| compound | space group | case | functional | electron-phonon coupling λ in r2SCAN, with any correction for spin-orbit coupling |
|---|---|---|---|---|
| Ho5SiSe5 | C2/m, no. 12 | - | linear response in r²SCAN | 0.19 |
| Y4NiS3 | R-3m | spin-orbit: if heavy | linear response in r²SCAN | 0.75 |
| L12 Al3Ti | Pm-3m, no. 221 | - | linear response in r²SCAN | 0.33 |
| L10 PdZn | P4/mmm | - | linear response in r²SCAN | 0.18 |
| CrMo4V8 | C2/m, no. 12 | - | linear response in r²SCAN | 0.65 |
| Ag2CaGe2 | I4/mmm, no. 139 | - | linear response in r²SCAN | 0.30 |
| In4Zr3Li | I4/mmm, no. 139 | spin-orbit: if heavy | linear response in r²SCAN | 0.28 |
| ScPdCu4 | F-43m | - | linear response in r²SCAN | 0.37 |
| AgLi8 | I4/mmm, no. 139 | spin-orbit: if heavy | linear response in r²SCAN | 0.44 |
| Sc4P3S | I4/mmm, no. 139 | - | linear response in r²SCAN | 0.18 |
| Ba7Pd5 | C2/m | - | linear response in r²SCAN | 0.26 |
| Nb5Ba2O9 | P4/mmm, no. 123 | - | linear response in r²SCAN | 0.21 |
| In3S4 | Fd-3m, no. 227 | - | linear response in r²SCAN | 1.47 |
| FeB-type ZrGe | - | - | linear response in r²SCAN | 0.13 |
| Zn2CuMo | P4/mmm, no. 123 | spin-orbit: if heavy | linear response in r²SCAN | 0.17 |
| LaBa4O5 | I4, no. 79 | - | linear response in r²SCAN | 0.33 |
| Nb7Rh | R-3m | - | linear response in r²SCAN | 0.47 |
| MgAg2Cd | Fm-3m | - | linear response in r²SCAN | 0.29 |
| Rh5NiMg6 | Immm, no. 71 | - | linear response in r²SCAN | 0.16 |
| InNi2Tb2 | Cmmm, no. 65 | - | linear response in r²SCAN | 0.31 |
| CdAg7 | Fm-3m, no. 225 | - | linear response in r²SCAN | 0.17 |
| Ti2Ge3Si | Amm2, no. 38 | spin-orbit: if heavy | linear response in r²SCAN | 0.19 |
| PdAsSe | P213, no. 198 | - | linear response in r²SCAN | 0.52 |
| Ga4LaLi2 | R-3m, no. 166 | - | linear response in r²SCAN | 0.37 |
| InNi2Ge | P21/m, no. 11 | - | linear response in r²SCAN | 0.33 |
| Sc5SiS4 | I4/m, no. 87 | - | linear response in r²SCAN | 0.36 |
| Cu2Y2Si3 | Cmcm, no. 63 | - | linear response in r²SCAN | 0.22 |